Computed values

Task: estimate the collision-limit rate theory on PBE0-D3(BJ)//ωB97X-D3(BJ) result for the gas-phase reaction RhCl(CO)$_2$ + PH$_3$ → Rh(PH$_2$)(CO)$_2$ + HCl (remark: the same calculation in ωB97M-V missed its lab check on rates; no saddle was found, and the real rate may be far lower; the pair may be trapped as a complex).
Answer: upper limit to log₁₀ k at 100 °C (high-pressure limit, k in cm³ molecule⁻¹ s⁻¹) -14.4, upper limit to log₁₀ k at 200 °C (high-pressure limit, k in cm³ molecule⁻¹ s⁻¹) -13.4, upper limit to log₁₀ k at 300 °C (high-pressure limit, k in cm³ molecule⁻¹ s⁻¹) -12.6 and upper limit to log₁₀ k at 400 °C (high-pressure limit, k in cm³ molecule⁻¹ s⁻¹) -12.1

Task: estimate the r2SCAN+rVV10 result for one C atom on free-standing graphene with a divacancy rebuilt as three pentagons and three heptagons (at the transition state for passing through) (remark: bonds of the sheet break open; may not be converged; changing places with one of the sheet's atoms may be far easier).
Answer: E$_{def}$(sheet) 3.73 eV

Q: What does HSE06 give for Fe on Al's site in YAG (Y3Al5O12) (space group Ia-3d) (on the 24d site with 4 O neighbours at a mean 1.77 Å)?
A: The shortest Fe–O separation, defect charge +2 is 1.69 Å, the off-center distance of the Fe dopant, charge state +2 is 0.00 Å, the shortest Fe–O separation, defect charge +1 is 1.76 Å, the off-center distance of the Fe dopant, charge state +1 is 0.01 Å, the shortest Fe–O separation, defect charge 0 is 1.86 Å and the off-center distance of the Fe dopant, charge state 0 is 0.00 Å.

Q: What does TASK on r2SCAN geometries give for InAlP2 (P-4m2) with Cd on 12.5% of the In sites (1.4×10²¹ cm⁻³) (ordered alloy, periodic array of neutral dopants, at the undoped r2SCAN lattice, no spin-orbit coupling) (remark: the same calculation in HSE06 missed its lab check; the band edge that is followed isn't the host's outermost in this method)?
A: The computed Δ(E$_C$ − E$_V$) of the pristine host with the same density p of jellium-compensated holes is 0.064 eV.

Task: estimate the r²SCAN result for Co_i in amorphous Sc$_2$O$_3$ (charge +3, Fermi level at mid-gap, mean over cells' lowest sites) (remark: not checked against measurements; a learned potential made the glass).
Answer: solution energy referenced to bulk Co 1.65 eV and solution energy relative to a free Co atom -2.98 eV

Task: estimate the r2SCAN+rVV10 result for pyridine adsorbed on the clean Ni(100) surface (coverage 1.04 per nm², intact).
Answer: total Bader charge summed over the adsorbate atoms, net of nuclear charge -0.53 e, adsorbate-induced work-function shift, Δφ -0.78 eV and absolute net spin population of the adsorbate from Hirshfeld analysis 0.22 μB

Q: What does DD-RSH-CAM give for Zr$_{Zn}$ in zincblende ZnS (remark: less sure for a partly filled d or f shell)?
A: The (1+/2+) defect level above the top of the valence band is 2.12 eV, the (1+/2+) defect level below the bottom of the conduction band is 1.98 eV, the (0/1+) defect level above the top of the valence band is 3.15 eV and the (0/1+) defect level below the bottom of the conduction band is 0.94 eV.

Q: What does r²SCAN give for an In atom (neighbours O at 2.13, 2.14, 2.14, 2.17 and 2.21 Å; nearest metal In at 3.00 Å; 2.62 Å from the defect) at an O vacancy holding one H (charge 0; as H on metal; the missing O was bonded to 3 In; nearest metals Ga at 2.0 Å, In at 2.3 Å, In at 2.3 Å, In at 2.6 Å and In at 3.7 Å) in a-In–Ga–Zn–O with cation ratio In:Ga:Zn = 4:1:1 (remark: not checked against measurements; a learned potential made the glass; the structure isn't a minimum in HSE06; it may ionize in a larger cell; this method's Ga and In couplings were 30 to 70% too small in two measured radicals; the isotropic part lacks core polarization; this form is never the stable one in HSE06)?
A: The A$_{iso}$(¹¹⁵In) is 112 MHz, the weakest principal hyperfine coupling to the indium-115 nucleus is 102 MHz, the intermediate-magnitude principal value of the ¹¹⁵In hyperfine tensor is 102 MHz and the ¹¹⁵In hyperfine coupling tensor principal component (largest in magnitude) is 131 MHz.